Computed values

Mn2CaAs2 (space group P4/nmm); r²SCAN (remark: not the ground state; doubtful); absorption index k at 589 nm: 1.948
InMn2Ta (space group P4/mmm); v2-sregTM; calculated band gap Eg: 0.00 eV
rhombohedral boron nitride, P = 4.5 GPa; HSE06+BSE; binding energy of the lowest Q = 0 exciton: 0.735 eV; energy of the lowest optically active exciton: 5.329 eV; n_BSE(589 nm): 2.255 [observed: BN (cubic (zincblende), F-43m) at ambient pressure: refractive index = 2.117 (at 589 nm, 300 K); BN (hBN, P63/mmc) at ambient pressure: exciton binding energy = 149 meV (single crystal, optical absorption and cathodoluminescence)]
Ta3Ru (space group P4/mmm); r²SCAN; atomic volume: 16.9 Å³ per atom
Cu2AgScF8 (space group I-4), (001) biaxial strain, ε = +3.6%; r2SCAN+D3(BJ)-ATM; atomic volume: 12.3 Å³ per atom
Zn2SbMn3O8 (space group R-3m); PBEsol (remark: not the ground state); lowest optical-branch frequency at the BZ center (negative for an imaginary mode): 85.18 1/cm
LaCdPS (space group R-3m); PET-MAD-S 1.6 (machine-learned potential); Voigt–Reuss–Hill shear modulus: 24.27 GPa; VRH-averaged elastic modulus E: 63.95 GPa; C11: 94.21 GPa; C12: 49.92 GPa; C13: 39.46 GPa; C33: 83.32 GPa
W4Cr9 (space group R-3m); r2SCAN+rVV10 (remark: doubtful: the reference from which the result counts may be unsound); formation energy: 0.27 eV atom⁻¹